DFT results

clean Ir(111) surface, surface Ir atom (bonded to 9 Ir, and to Mo of the adsorbate; 0.1 Å above the adsorbate-free surface's top heavy atom) beside intact adsorbed MoO2Cl2, at a coverage of 0.98/nm² by RPBE ΔSCF on r2SCAN+rVV10 geometries (remark: its lab check passed, but had no case like this; partly dissociated, with a bond stretched by over 18%; at best metastable, as a reacted form is lower) -> core-level Ir 4f7/2 binding energy (from the Fermi level, calibrated to one measured line) 60.52 eV, core-level Ir 4f7/2 binding-energy shift (relative to the substrate's own line) -0.28 eV
gas-phase dissociative electron attachment e⁻ + Zn(OSiMe3) → Zn + OSiMe3⁻ by ωB97M-V//ωB97X-D3(BJ) (remark: not checked against measurements) -> thermochemical threshold energy at 0 K -0.96 eV
nickel silicide NiSi (space group Pnma), substitutional platinum on the silicon site by r²SCAN -> Bader charge of Pt -0.83 e, magnetic moment of Pt 0.0 μB, relaxation volume 4.3 Å³, shortest Pt-Si distance 2.47 Å, shortest Pt-Ni distance 2.50 Å
InP(110) slab with 0.7 HF per nm² adsorbed on its originally bare surface, removal of one surface atom as InF(g), 1.47 nm² supercell by HSE06//r2SCAN+rVV10 (remark: not checked against measurements; an upper bound) -> removal energy (at the easiest site found, with any ligands taken from the surface) 2.47 eV
Hf<sub>0.5</sub>Zr<sub>0.5</sub>O<sub>2</sub> (polar orthorhombic Pca2₁) doped with Ba on 3.12% of the cation sublattice and charge-balanced by vacancies on 1.56% of O sites, Zr<sub>16</sub>Hf<sub>15</sub>BaO<sub>63</sub> SQS (one configuration), (001) film, in-plane strain +2% biaxial, single domain, long axis labelled 1, polarization axis labelled 3 with its sense taken from the fluorite parent by r2SCAN+rVV10 (remark: not checked against measurements) -> piezoelectric constant d33,f of a clamped film (along its normal) -6.43 pm/V
gas-phase DEA channel Pt(O<sub>2</sub>CH)<sub>2</sub> + e⁻ → Pt(O<sub>2</sub>CH) + O<sub>2</sub>CH⁻ by B2GP-PLYP-D3(BJ)//ωB97X-D3(BJ) (remark: not checked against measurements) -> thermochemical threshold energy at 0 K 1.24 eV
amorphous ternary oxide containing indium and gallium in a mole ratio of 2 to 1, In atom (bonded to 6 O; 3.49 Å from the defect) at an O vacancy holding two H (charge 0; as two H on metals; the missing O was bonded to 4 In; nearest metals In at 2.1 Å, In at 2.2 Å, In at 2.6 Å, In at 2.6 Å and In at 3.5 Å) by HSE06 on r2SCAN geometries (remark: such values missed their lab check, which had only other elements; a learned potential made the glass) -> quadrupole coupling C_Q of ¹¹⁵In -91 MHz
gaseous In(SiMe3)Cl2, name: dichloro(trimethylsilyl)indium by binary-encounter-Bethe (BEB) theory on Hartree-Fock orbitals with an ωB97M-V threshold (remark: not checked against measurements) -> total electron-impact ionization cross section at 10 eV 0.0879 Å², total electron-impact ionization cross section at 12 eV 0.503 Å², total electron-impact ionization cross section at 15 eV 2.76 Å², total electron-impact ionization cross section at 20 eV 7.81 Å², total electron-impact ionization cross section at 30 eV 14.6 Å², total electron-impact ionization cross section at 50 eV 20.3 Å²
clean Rh(111) surface, S atom (bonded to H and C, and to 2 Rh of the surface) of intact adsorbed BuSH, at a coverage of 1.01/nm² by r2SCAN on r2SCAN+rVV10 geometries (remark: at best metastable, as a reacted form is lower) -> Bader charge of S (ground state) 0.06 e, Bader charge of S (with the core hole, counting its charge) -0.19 e, adsorbate's gain of Bader electrons with the core hole (which overstates the charge transfer) 0.84
polar orthorhombic (Pca21) Hf0.5Zr0.5O2 with Ti on 6.25% of the cation sites, (111) film at -3% biaxial strain, one quasi-random Hf15Zr15Ti2O64 cell, uniform polarization reversal with oxygen crossing the cation planes, through Pbcm by PBEsol (remark: not checked against measurements) -> switching barrier 107.3 meV per formula unit, energy of the reversed state relative to the start, with the dopants left in place -3.5 meV per formula unit, spontaneous polarization (half the charge switched along c) 64.9 μC/cm²
amorphous InGaZnO4, In atom (neighbours O at 2.10, 2.13, 2.15, 2.23, 2.26 and 2.40 Å; nearest metal Zn at 3.07 Å; 4.02 Å from the defect) at an O vacancy holding one H (charge 0; as H on metal; the missing O was bonded to 1 In, 1 Ga and 1 Zn; nearest metals Ga at 1.6 Å, In at 1.8 Å, Ga at 2.6 Å, Ga at 3.5 Å and Ga at 3.6 Å) by LAK on r2SCAN geometries (remark: a learned potential made the glass; the structure isn't a minimum in HSE06; this form is never the stable one in HSE06) -> net s spin on the atom (in its PAW sphere) 0.002 electrons, net p spin on the atom (in its PAW sphere) 0.002 electrons, net d spin on the atom (in its PAW sphere) 0.001 electrons
elementary step SiI<sub>3</sub>N(CH<sub>3</sub>)<sub>2</sub>* + * → SiI<sub>2</sub>N(CH<sub>3</sub>)<sub>2</sub>* + I* on C54-TiSi<sub>2</sub>(111) with Si termination by harmonic transition-state theory on RPBE//rev-vdW-DF2 (remark: the reactant is unbound in this method, so this means little) -> log10 of the forward rate constant in s⁻¹ (200 °C) 7.5, log10 of the forward rate constant in s⁻¹ (300 °C) 8.3, log10 of the forward rate constant in s⁻¹ (400 °C) 8.9
amorphous Si<sub>3</sub>N<sub>4</sub> with 4.3×10¹⁴ cm⁻² NH<sub>2</sub> and 4.3×10¹⁴ cm⁻² NH, reaction N-H* + HfCpCl3 → N-Hf(C5H5)Cl2* + HCl (HfCpCl3 = trichloro(cyclopentadienyl)hafnium) at a full inhibitor layer of acetic acid (bound by AcOH + NH2* → C2H3O2* + NH3; 4.3 per nm²), less one molecule per cell,, surface cell area 1.16 nm² by r2SCAN+rVV10 (remark: one patch of a glass that a learned potential made; the slab has a lower form) -> reacting Hf-N distance at the transition state 2.12 Å, reacting N-H distance at the transition state 1.61 Å, reacting Hf-Cl distance at the transition state 3.83 Å, reacting H-Cl distance at the transition state 1.41 Å
Ga<sub>2</sub>O<sub>3</sub> (amorphous), O atom (neighbours Ga at 1.85 Å (which has 4 O), Ga at 1.87 Å (4 O), Ga at 1.98 Å (3 O); 2.47 Å from the defect) at an O vacancy (charge +1; the missing O was bonded to 3 Ga; nearest metals Ga at 1.6 Å, Ga at 2.8 Å, Ga at 2.9 Å, Ga at 3.2 Å and Ga at 3.3 Å) by LAK on r2SCAN geometries (remark: not checked against measurements; a learned potential made the glass; this form is never the stable one in HSE06) -> isotropic ¹⁷O hyperfine coupling -137 MHz, principal ¹⁷O hyperfine value (smallest in size) -125 MHz, principal ¹⁷O hyperfine value (middle in size) -125 MHz, principal ¹⁷O hyperfine value (largest in size) -160 MHz
aqueous [Al(SO4)(OH)(H2O)4], octahedral, singlet, ligand bound by 1 sulfuryl O; ligand, in any protonation state: sulfate by B3LYP-D4/C-PCM with no outer waters -> O-H bond length of the most positive H 0.972 Å, zero-point energy 349.4 kJ/mol, coordination number of Al 6
gas-phase dissociative ionization e⁻ + GeHMeCl → GeMeCl⁺ + H + 2 e⁻ by ωB97M-V//ωB97X-D3(BJ) (remark: not checked against measurements) -> thermochemical threshold energy at 0 K 10.56 eV
F_i defect in amorphous In-Zn oxide, cation ratio In:Zn = 1:2, at a site where it rests at charge -1 as a fluoride ion, with F bonded to Zn at 2.19 Å, In at 2.29 Å, Zn at 2.37 Å, In at 2.50 Å, In at 2.56 Å, Fermi level at the conduction band minimum, against ½F2 by r²SCAN (remark: a learned potential made the glass; not checked against measurements; one site in one model) -> formation energy (charge -1) -2.97 eV
bare Mo(110) surface, ordered monolayer of the phosphonic acid C12H27O3P (R-PO(OH)2 → RPO3H* + ½ H2, R = dodecyl), grafting density 4.77 molecules/nm², 1 per simulation cell by rev-vdW-DF2 (remark: this kind of calculation missed its lab check; such tilts were far too large) -> tilt of the tails from the surface normal 33 degrees
Pca2_1 ZrO<sub>2</sub>:La with 6.25% La on the cation sublattice and 1.56% compensating plus 3.12% uncompensated V_O on the O sublattice, zero stress, one Zr<sub>30</sub>La<sub>2</sub>O<sub>61</sub> special quasirandom structure (SQS) by PBEsol (remark: not checked against measurements) -> lattice constant a 5.269 Å, lattice constant b 5.075 Å, lattice constant c 5.103 Å
dissociation of adsorbed SiH<sub>4</sub> into SiH<sub>3</sub>* and H* on Si-terminated t-MoSi<sub>2</sub>(112) (tetragonal) by rev-vdW-DF2 -> Si-H distance in the transition state (breaking bond) 1.83 Å, magnitude of the transition state's imaginary frequency (rigid slab) 117 cm-1, net Bader charge on the adsorbate in the transition state -0.35 e, zero-point correction to the forward barrier -0.04 eV
HfO<sub>2</sub> on InGaZn<sub>4</sub>O<sub>7</sub> (both amorphous), O atom (bonded to 2 Zn at 1.95 to 2.10 Å, 1 In at 2.12 Å and 1 Hf at 2.29 Å; 0.9 Å into the amorphous InGaZn4O7 from the interface) in a stack by HSE06 (remark: one small model of the interface) -> intrinsic-atomic-orbital (IAO) charge of O (ground state) -1.07 e
the reaction SiHCH3* → CH3* + SiH* on Si-terminated PtSi(011) (axes b < a < c) by harmonic transition-state theory on optB88-vdW//rev-vdW-DF2 (remark: the same calculation in rev-vdW-DF2 missed its lab check on barriers; a stray imaginary mode, so a lower structure may lie near) -> log10 of the forward rate constant in s⁻¹ (200 °C) 1.4, log10 of the forward rate constant in s⁻¹ (300 °C) 3.4, log10 of the forward rate constant in s⁻¹ (400 °C) 4.8, log10 of the backward rate constant in s⁻¹ (300 °C, per site at unit coverages) -0.5
aqueous wet-etch step in which two HF together break the Ga-O bond of the Ga<sub>2</sub>O<sub>3</sub> model Ga(OH)<sub>2</sub>(H<sub>2</sub>O)-OGa(OH)<sub>2</sub>(H<sub>2</sub>O), explicit solvation by 3 extra waters, 1 molar etchant in preassociated form, bond from metal to entering group formed first by r2SCAN-D4/SMD//B3LYP-D4 (remark: this method missed its lab check; the change with temperature is unreliable; the metal has fewer neighbors than in many solids, so may react far more easily than its film; the metal may hold too few waters; ωB97M-V's barriers on metals are below measured ones; forms with a further bridge, which can be much lower, were left out) -> log10 of the Eyring rate per bond in s⁻¹ (80 °C, 1 mol/L of preassociated etchant) 6.6
solid Li2(diglyme)(hfac)2(H2O), disordered molecular crystal modeled as ordered, space group P-1, 2 formula units in the primitive cell by r2SCAN+rVV10//rev-vdW-DF2 (remark: the same calculation in rev-vdW-DF2 missed its lab check on differences between like compounds) -> static sublimation energy (no vibrations) 199.4 kJ/mol, sublimation enthalpy at 298 K (estimated as the static energy minus 2RT) 194.4 kJ/mol
low-k organosilicate glass (SiCOH) with a 1:1 CH3:Si ratio (Si<sub>22</sub>C<sub>22</sub>O<sub>33</sub>H<sub>66</sub> supercell), reaction Si-CH3 + HCl → Si-Cl + CH4 of one molecule with one Si-CH3 bond, at one 1.85 Å Si–C linkage selected for a low-energy saddle point, target Si bonded to 2 O and 2 C, leaving C to 3 H and 1 Si, with Si–C–X angles of 111°, 111° and 113° by PBE0-D3(BJ) on r2SCAN+rVV10 geometries (remark: not checked against measurements; the glass is a bond-switching model) -> energy of the molecule beside the bond before it reacts (relative to the free gas and the empty glass) -0.35 eV
gas-phase DEA channel ScH<sub>2</sub>(OH) + e⁻ → ScH<sub>2</sub> + OH⁻ by r2SCAN-D4//ωB97X-D3(BJ) (remark: not checked against measurements) -> thermochemical threshold energy at 0 K 3.88 eV
the gas-phase reaction Zr(iBu)Cl3 → ZrHCl3 + Me2C=CH2 by transition-state theory on PBE0-D3(BJ) (remark: not checked against measurements; the saddle lies below the separated products) -> log10 of the high-pressure rate constant in s⁻¹ (200 °C) 1.8, log10 of the high-pressure rate constant in s⁻¹ (300 °C) 3.8, log10 of the high-pressure rate constant in s⁻¹ (400 °C) 5.2
gas-phase dissociative electron attachment e⁻ + IrCp2 → IrCp⁻ + Cp by PBE0-D3(BJ)//ωB97X-D3(BJ) (remark: not checked against measurements) -> thermochemical threshold energy at 0 K 3.46 eV
Li–Ti pair (neutral atoms, isolated), energies in the center-of-mass system, classical scattering by the repulsive branch of the lowest state identified by scalar-relativistic r2SCAN (remark: not checked against measurements) -> momentum-transfer cross section (at 100 eV) 1.61 Å², momentum-transfer cross section (at 300 eV) 0.752 Å², momentum-transfer cross section (at 1000 eV) 0.294 Å², momentum-transfer cross section (at 3000 eV) 0.103 Å²
fragmentation of gaseous Ag(NH<sub>3</sub>) into Ag⁻ and NH<sub>3</sub> upon electron attachment by PBE0-D3(BJ)//ωB97X-D3(BJ) (remark: not checked against measurements) -> thermochemical threshold energy at 0 K -0.88 eV
gas-phase dissociative electron attachment e⁻ + SnMe3I → SnMe3⁻ + I by PBE0-D3(BJ)//ωB97X-D3(BJ) (remark: not checked against measurements) -> thermochemical threshold energy at 0 K 1.61 eV
Cu (fcc) sigma-3 (111)[1-10] symmetric tilt grain boundary containing Co, solute coverage of one atom per 0.66 nm² by RPBE (remark: only its sign in r2SCAN was checked against measurements) -> Rice-Wang change in the work of separation per solute atom (negative if embrittling) (solute at its most stable site on either fracture surface) 0.02 eV